Calculated properties

| compound | space group | method | B0 [GPa] |
|---|---|---|---|
| SrPdFeP2 | F222 | PET-OMat-S (machine-learned potential) | 58 |